1. Hf3Zn2In (space group P4/mmm): HSE06 hybrid DFT electronic density of states near the Fermi level (within about 0.2 eV) 0.628 states/eV per atom, VRH shear modulus G 45.49 GPa, Young's modulus (Voigt–Reuss–Hill average) 119.6 GPa, elastic constant C11 141.4 GPa, elastic constant C12 97.80 GPa, elastic constant C13 86.26 GPa
2. intermetallic Ta3MoCo2 (space group Fmm2, No. 42): r2SCAN meta-GGA electronic density of states near the Fermi level (within about 0.2 eV) 0.828 states/eV per atom
3. intermetallic TaNi5 (space group F-43m, No. 216), -1.2% strain applied along the [111] axis: DFT (PBEsol) electronic density of states near the Fermi level (within about 0.2 eV) 0.735 states/eV per atom, elastic strain energy 1.714 meV/atom, uniaxial stress σ (positive in tension) -4.052 GPa
4. silver antimonide Ag2Sb (space group Fm-3m, No. 225): AM05 electronic density of states near the Fermi level (within about 0.2 eV) 0.388 states/eV per atom, avg. Fermi velocity vF 8.936 10⁵ m/s
5. La2Ni2Zn (space group Immm): r2SCAN+rVV10 electronic density of states near the Fermi level (within about 0.2 eV) 0.759 states/eV per atom
6. intermetallic Ti2RuZn (space group P4/mmm, No. 123), -1% strain applied along the [001] axis: rev-vdW-DF2 electronic density of states near the Fermi level (within about 0.2 eV) 0.456 states/eV per atom, avg. Fermi velocity vF 3.259 10⁵ m/s, elastic strain energy 0.555 meV/atom, uniaxial stress σ (positive in tension) -1.176 GPa
7. intermetallic TiIrCoIn (space group F-43m, No. 216): HSE06 hybrid DFT electronic density of states near the Fermi level (within about 0.2 eV) 0.263 states/eV per atom, DOS spin polarization near EF 97.09 %, maximum local spin moment 1.724 μ_B
8. intermetallic Au3Cu5 (space group Cmmm, No. 65), pressure: 6 GPa: WC electronic density of states near the Fermi level (within about 0.2 eV) 0.287 states/eV per atom
9. intermetallic PtCu3 (space group Pm-3m, No. 221): TPSS electronic density of states near the Fermi level (within about 0.2 eV) 0.479 states/eV per atom, avg. Fermi velocity vF 5.616 10⁵ m/s
10. Ti3P (space group Pm-3n): HSE06 hybrid DFT electronic density of states near the Fermi level (within about 0.2 eV) 1.054 states/eV per atom
11. intermetallic W2Ru (space group P4/mmm, No. 123), fixed Ta2Ru cell: DFT (PBEsol) electronic density of states near the Fermi level (within about 0.2 eV) 1.431 states/eV per atom, intraband plasma frequency ωp (isotropic average) 4.577 eV, bare in-plane plasma frequency ωp,ab 4.876 eV, Drude plasma energy ħω_p along the c axis 3.911 eV, bulk resistivity × MFP, directional mean 8.367 10⁻¹⁶ Ω m², resistivity–mean free path product in the basal plane 7.117 10⁻¹⁶ Ω m²
12. strontium calcium ruthenium selenide Sr2CaRuSe6 (space group I4/m, No. 87): r2SCAN+D3(BJ)-ATM electronic density of states near the Fermi level (within about 0.2 eV) 0.209 states/eV per atom
13. indium oxide In3O2 (space group R-3m, No. 166): r2SCAN+D3(BJ) electronic density of states near the Fermi level (within about 0.2 eV) 0.337 states/eV per atom
14. zirconium niobium carbide ZrNb3C3 (space group R3m, No. 160), pressure: 1.5 GPa: optB86b-vdW (remark: doubtful: the average over energy may be far from the value at the Fermi level itself, and can even change the other way) electronic density of states near the Fermi level (within about 0.2 eV) 0.650 states/eV per atom
15. D022 VNi3 (space group I4/mmm), +3.38% shear strain between [100] and [001]: DFT (PBEsol) electronic density of states near the Fermi level (within about 0.2 eV) 0.662 states/eV per atom, avg. Fermi velocity vF 2.730 10⁵ m/s, elastic strain energy 5.977 meV/atom, σ_shear 5.249 GPa
16. intermetallic HfAgPtPd (space group Pmmm, No. 47): DFT (PBEsol) electronic density of states near the Fermi level (within about 0.2 eV) 0.874 states/eV per atom, avg. Fermi velocity vF 2.984 10⁵ m/s, intraband plasma frequency ωp (isotropic average) 4.137 eV, bulk resistivity × MFP, directional mean 10.97 10⁻¹⁶ Ω m²
17. HfMo3CN3 (space group Amm2, No. 38): TM electronic density of states near the Fermi level (within about 0.2 eV) 0.440 states/eV per atom
18. intermetallic MgSn (space group P-6m2, No. 187): PBEsol+SOC electronic density of states near the Fermi level (within about 0.2 eV) 0.467 states/eV per atom
19. intermetallic TiRu2NiAl2 (space group Cmmm, No. 65), fixed TiRu2RhAl2 cell: optB86b-vdW electronic density of states near the Fermi level (within about 0.2 eV) 0.276 states/eV per atom
20. intermetallic Zr3W2 (space group I4/mmm, No. 139), fixed Ta3W2 cell: r2SCAN meta-GGA electronic density of states near the Fermi level (within about 0.2 eV) 1.345 states/eV per atom
21. intermetallic Hf5Zn (space group P-62m, No. 189): DFT (PBEsol) electronic density of states near the Fermi level (within about 0.2 eV) 0.792 states/eV per atom, VRH shear modulus G 55.70 GPa, Young's modulus (Voigt–Reuss–Hill average) 143.0 GPa, elastic constant C11 183.1 GPa, elastic constant C12 63.26 GPa, elastic constant C13 75.93 GPa
22. nickel telluride Ni2Te (space group P63/mmc, No. 194): r2SCAN meta-GGA electronic density of states near the Fermi level (within about 0.2 eV) 0.753 states/eV per atom
23. VTa3CN3 (space group P3m1, No. 156): DFT-LDA electronic density of states near the Fermi level (within about 0.2 eV) 0.414 states/eV per atom
24. hafnium iridium boride HfIr2B2 (space group I4/mmm, No. 139), fixed HfCo2B2 cell: BEEF-vdW electronic density of states near the Fermi level (within about 0.2 eV) 0.387 states/eV per atom